gaseous ZnCl / PBE0-D3(BJ) / central-atom-to-ligand Zn-Cl distance: 2.141 Å / IAO charge on the central Zn: 0.76 e / q_Bader(Zn), central atom: 0.58 e
reactant complex of the gas-phase ligand exchange ZnCl2 + SiH3N(CH3)2 → Zn(N(CH3)2)Cl + SiH3Cl, singlet state / ωB97X-D3(BJ) / Zn-Cl internuclear distance for the bond broken in going from reactants to products: 2.15 Å / Mayer bond index of the Zn-Cl bond that the reaction cleaves: 0.98 / Si-N internuclear distance for the bond broken in going from reactants to products: 1.79 Å / Mayer bond index of the Si-N bond that the reaction cleaves: 0.90 / Zn-N internuclear distance for the bond formed in going from reactants to products: 2.10 Å / Zn–N Mayer BO (bond made in the reaction): 0.40
gaseous ZnClI / PBE0-D3(BJ) / central-atom-to-ligand Zn-Cl distance: 2.077 Å / central-atom-to-ligand Zn-I distance: 2.384 Å / IAO charge on the central Zn: 1.25 e / q_Bader(Zn), central atom: 0.94 e
gaseous ZnCl2(py)⁺, doublet, cation of: dichloro(pyridine)zinc / ωB97X-D3(BJ) / r(Zn-Cl) (center to ligand): 2.208 Å / R_Zn–N: 1.926 Å / ∠Cl–Zn–Cl: 76 ° / Cl-Zn-N bond angle (min.): 142 ° / max. bond angle Cl-Zn-N: 143 °
reaction of ZnCl₂ with CH₃OH to form Zn(CH₃O)Cl and HCl in the gas phase / ωB97X-D3(BJ) / internuclear separation of the reacting Zn–Cl bond in the first reactant: 2.08 Å / Mayer bond order of the reacting Zn-Cl bond in the first reactant: 1.10 / first reactant's Hirshfeld charge on zinc: 0.56 e / separation between the H and O atoms of the second reactant's reacting bond: 0.96 Å / BO_Mayer(H–O) of the reacting bond in reactant 2: 0.98
the reactant complex of the gas-phase ligand exchange WO2Cl2 + Zn(C2H5)2 → WO2(C2H5)Cl + Zn(C2H5)Cl, singlet / ωB97X-D3(BJ) / Zn-Cl internuclear distance for the bond formed in going from reactants to products: 4.70 Å / Zn–Cl Mayer BO (bond made in the reaction): 0.00
the product complex of the gas-phase ligand exchange HfCl4 + Zn(C2H5)2 → Hf(C2H5)Cl3 + Zn(C2H5)Cl, singlet / ωB97X-D3(BJ) / Zn-Cl internuclear distance for the bond formed in going from reactants to products: 2.29 Å / Zn–Cl Mayer BO (bond made in the reaction): 0.58
gas-phase ligand-exchange TS for RhCl(PF₃)₂ + Zn(C₂H₅)₂ → Rh(C₂H₅)(PF₃)₂ + Zn(C₂H₅)Cl, along the singlet reaction coordinate / ωB97X-D3(BJ) / r_Zn–Cl (forming bond): 2.66 Å / Mayer bond order of the forming Zn-Cl bond: 0.20
gaseous ZnCl(NC4H8)⁺, doublet, cation of: chloro(pyrrolidino)zinc / ωB97X-D3(BJ) / R_Zn–Cl: 2.048 Å / R_Zn–N: 1.905 Å / Cl–Zn–N valence angle: 180 °
the reactant complex of the gas-phase abstraction ZnCl2 + H → ZnCl + HCl, doublet / ωB97X-D3(BJ) / Zn-Cl internuclear distance for the bond broken in going from reactants to products: 2.10 Å / Mayer bond index of the Zn-Cl bond that the reaction cleaves: 1.08 / H-Cl internuclear distance for the bond formed in going from reactants to products: 3.05 Å / H–Cl Mayer BO (bond made in the reaction): 0.02
gaseous ZnCl(OSiH3)⁺, doublet, cation of: chloro(siloxo)zinc / ωB97X-D3(BJ) / R_Zn–Cl: 2.046 Å / R_Zn–O: 1.848 Å / Cl–Zn–O valence angle: 180 °